Computed values

* intermetallic ZnIn2 (I4/mcm, No. 140): DFT (PBEsol) bulk modulus B0 53 GPa
* Ag3IrAu2 (P4/mmm): DFT (PBEsol) bulk modulus B0 169 GPa
* intermetallic Ti2Au (I4/mmm, No. 139): EAM (force field) (remark: doubtful: it relaxed to a cell whose proportions differ from the given one's by over 8%) bulk modulus B0 110 GPa
* CdZn6Se7 (R3m): MACE-MPA-0 (machine-learned potential) bulk modulus B0 54 GPa